{"compound": "ZrTi5Ir6", "space_group": "Immm", "method": "r²SCAN", "total magnetic moment per atom [μB/atom]": 0.00}
{"compound": "La4Ag2GaAl", "space_group": "R-3m", "method": "r²SCAN", "resistivity × MFP, worst axis [×10⁻¹⁶ Ω m²]": 26.6, "transport spin polarization Pt [%]": -8}